(320) Mg5Ag4Ga2 surface (space group Pbam) by DFT (r2SCAN) → E_surf 0.9 J/m²